r2SCAN+rVV10 predicts that CsMnFeTe$_3$ (cesium manganese iron telluride) (C222$_1$, orthorhombic) has a density ρ of 5.08 g/cm³, an energy relative to competing phases of 27 meV atom⁻¹ and an E$_{coh}$ per atom of 3.42 eV per atom. r²SCAN gives RaAl2O4 (I-4) a formation enthalpy of -3.23 eV per atom. r²SCAN gives AgNiAsO$_4$ (R$\bar{3}$, rhombohedral) a density ρ of 5.39 g/cm³ and an E$_{coh}$ per atom of 4.18 eV per atom. r²SCAN predicts that SrSi$_2$S$_5$ (I$\bar{4}$2d, tetragonal) has a formation enthalpy of -1.23 eV per atom. r2SCAN+U predicts that CsCoO$_2$ (cesium cobalt oxide) (Pna2$_1$, orthorhombic) has a calculated energy band gap of 1.73 eV. r2SCAN+rVV10 gives CsPb$_2$Br$_5$ (cesium lead bromide) (Cmmm, orthorhombic) an atomic volume of 38.3 A^3/atom. r²SCAN predicts that TiFeBe2Ge (I4/mmm) has a B$_0$ of 141 GPa. r²SCAN gives AgNbF$_7$ (silver niobium fluoride) (P1, triclinic) an atomic volume of 13.7 A^3/atom.